Within rev-vdW-DF2, SiH2I2 on the Si-terminated IrSi(011) surface (axes b < a < c) with a precoverage of 5.1 F per nm² (1.57 nm² surface supercell) (remark: it may split as it lands) is found to have a shortest bond from adsorbate I to surface Ir of 2.92 Å, a I-Si bond length within the adsorbate of 2.48 Å and a longest Si-H bond length within the adsorbate of 1.49 Å.
CH3CH2I adsorbed on a (111) iridium surface already carrying 1.9 ethylcyclopentadienyl ligands per square nanometer (1.61 nm² surface supercell) was studied in rev-vdW-DF2, where its shortest bond from adsorbate I to surface Ir equals 2.68 Å, its longest C-H bond length within the adsorbate equals 1.11 Å, its C-C bond length within the adsorbate equals 1.51 Å and its C-I bond length within the adsorbate equals 2.22 Å.